At the DFT (r2SCAN) level, sigma-W2Ir shows a volume of 15 Å³ per atom.

At the r2SCAN+rVV10 level, Ag3Ga4Se8 (No. 81) shows a calculated electronic band gap of 0.0 eV.

At the hybrid DFT (HSE06) level, Li13ScHf5N12 (No. 157) shows a calculated SOC-corrected band gap of 2.46 eV.

In experiments on GaSbO4 (tetragonal, P42/mnm), the density is 6.57 g/cm³. According to r2SCAN+rVV10, GaSbO4 (P21/c) has a volumetric mass density of 6.59 g cm⁻³, a formation energy with respect to competing phases of -103 meV atom⁻¹ and a crystal binding energy relative to isolated atoms of 4.74 eV atom⁻¹.

At the r2SCAN, harmonic level, La6WN8 (No. 225) shows a lowest Γ-point optical phonon frequency (r2SCAN, negative if imaginary) of -101 cm^-1, a highest Γ-point phonon frequency without LO-TO splitting (r2SCAN) of 636 cm^-1, a lowest cell-doubling phonon frequency (r2SCAN, negative if imaginary) of -61 cm^-1, a frequency of the leading phonon instability in r²SCAN (negative, 0 if no mode is unstable) of -101 cm^-1 and a r²SCAN maximum phonon frequency ω_max of 636 cm^-1.

According to r2SCAN+U, the (106) surface of Cu2O (Aem2) (remark: may be polar) has an E_surf of 0.8 J m⁻².

At the r2SCAN+rVV10 level, Bi2Ga4O9 (No. 55) shows an electron density-of-states effective mass of 0.69 m_e, a m*_DOS,h of 9.32 m_e, a smallest splitting between the lowest and next conduction bands near the conduction band minimum of 0.76 eV, an electron effective mass in the lightest direction of 0.49 m_e, a largest principal value of the conduction-band effective mass tensor of 1.33 m_e and an energy separation between the CBM and the opposite-spin conduction band edge of 0.00 eV.

According to DFT (r2SCAN), VNi4Pt6Au3 (No. 123) has a bulk modulus B of 212 GPa.

At the DFT (r2SCAN) level, BaMn3O6 (C2/m) shows a formation enthalpy of -2.3 eV atom⁻¹.

At the DFT (r2SCAN) level, CdTi4(AsO4)6 (P-1) shows a shear modulus μ of 43 GPa and a Young's modulus (Y) of 102 GPa.

At the a learned potential, on a structure that the potential relaxed and DFT didn't level, Ba3TaF11 (No. 63) shows a MLIP-relaxed volume (no DFT relaxation) of 14.35 Å³ per atom, a formation energy from a machine-learning potential on its own relaxed structure without DFT relaxation of -3.929 eV atom⁻¹ and an energy relative to competing phases from a machine-learning potential, on a geometry optimized with the potential but not with DFT of 13 meV atom⁻¹.

At the DFT (r2SCAN) level, a η-carbide-type Ti3Cr3O(211) slab (NM calculation) shows an E_surf of 2.9 J m⁻².